Calculated properties

| Crystal | Symmetry | System | Functional | Result |
|---|---|---|---|---|
| indium monoselenide | - | 2D sheet | PET-OMat-S (machine-learned potential) | lowest ω_opt(Γ) (< 0 if imaginary) 61.72 cm^-1 |
| SnSiGe2 | P3m1 | P3m1 order with 33% unlike pairs | GFN1-xTB (tight binding) | E − E(P3m1 order, 17% unlike pairs) -12.12 meV/atom |